1. Si (silicon), defect pair of O at an interstitial site and O at an interstitial site, charge 0, atom: Si with 2 O at 1.62 Å and 2 Si at 2.30 Å, 1.6 Å from the defect: HSE06 ΔSCF on r2SCAN geometries (remark: such values missed their lab check; one k-point can split like atoms by about 0.3 eV; the frozen core may make Si's shifts 10 to 20% too large; r2SCAN's shift here is over 25% off that measured for like bonds) Si 2p core-level shift relative to the perfect crystal 1.05 eV
2. fluorine–thallium neutral-atom pair in isolation, lowest state found, repulsive part of V(R), classical collision of moving F with stationary Tl, lab-frame projectile energy: scalar-relativistic r2SCAN (remark: not checked against measurements) nuclear stopping cross-section εn at an incident energy of 109 eV 58.9 eV Å², nuclear stopping cross-section εn at an incident energy of 328 eV 107 eV Å², nuclear stopping cross-section εn at an incident energy of 1093 eV 184 eV Å², nuclear stopping cross-section εn at an incident energy of 3279 eV 269 eV Å²
3. gaseous TiCl3(OSiMe3)⁺, doublet, cation of: trichloro(trimethylsiloxo)titanium: ωB97X-D3(BJ) zero-point energy correction 3.214 eV
4. fluorine incorporated in place of oxygen in an amorphous In-Ga-O network (In-to-Ga ratio of 3 to 1), for EF at the conduction band minimum and ½F2 and ½O2 reservoirs, at the oxygen site formerly bound to gallium at 1.89 and 1.98 Å and indium at 2.15 and 2.45 Å: HSE06 (remark: a learned potential made the glass; not checked against measurements; one site in one model) E^f (q = +1) -1.03 eV, E^f (q = -1) 2.15 eV